1. MnSe (11-20) (P6_3/mmc), film thickness 5.6 Å: DFT-PBEsol (remark: not the ground state) γ_surf 0.75 J/m2
2. Ti5Ge (100) (Cmmm), film thickness 5.8 Å: PET-MAD-S 1.6 (machine-learned potential) γ_surf 1.98 J/m2
3. Co (0001) (P6/mmm), film thickness 10.4 Å: MACE-MPA-0 (machine-learned potential) γ_surf 2.18 J/m2; vs experimental value: Co (phase not stated): mean surface energy 2.282 J/m² (high temperature, printed temperature unit doubtful)
4. Sn6Cu5Au (11-20) (P-31m), film thickness 10.8 Å: DFT-PBEsol γ_surf 0.91 J/m2
5. UNa4O5 (001) (I4/m), film thickness 6.9 Å: PBEsol+U (remark: doubtful: it includes the strain energy of another functional's geometry) γ_surf 0.57 J/m2
6. BeSiSb2 (I-42d), (110) surface, 12.3 Å film: LAK (remark: doubtful: it includes the strain energy of another functional's geometry) γ_surf 0.84 J/m2
7. MgCdHgS3 (Imm2), (010) surface, 6.2 Å film: MS-PBEl (remark: doubtful: it includes the strain energy of another functional's geometry) γ_surf 0.35 J/m2
8. NiCa6As2 (10-10) (P-62m), film thickness 6.8 Å: DFT-r2SCAN γ_surf 0.54 J/m2
9. ScGeTaO6 (100) (P4_2nm), film thickness 4.6 Å: SevenNet-0 (machine-learned potential) γ_surf 0.83 J/m2
10. In8Au (100) (I4/mmm), film thickness 9.8 Å: MS-B86bl (remark: doubtful: it includes the strain energy of another functional's geometry) γ_surf 0.31 J/m2
11. TiPdGe (P-6m2), (11-20) surface, 6.4 Å film: DFT-r2SCAN γ_surf 1.76 J/m2
12. ZnAg2Ca3 (100) (Cmmm), film thickness 5.1 Å: rev-vdW-DF2 (remark: doubtful: it includes the strain energy of another functional's geometry) γ_surf 0.71 J/m2
13. FeTeO3F (P21/c), (001) surface, 12.3 Å film: DFT-HSE06 (remark: not the ground state) γ_surf 1.27 J/m2
14. Pt4Rh (110) (I4/m), film thickness 8.7 Å: DFT-r2SCAN γ_surf 2.17 J/m2
15. Ta2Mo5 (R-3m), (0001) surface, 19.3 Å film: EAM (force field) γ_surf 2.57 J/m2
16. GaCo4Sc5 (110) (P4/mmm), film thickness 8.8 Å: DFT (LDA) (remark: doubtful: it includes the strain energy of another functional's geometry) γ_surf 1.85 J/m2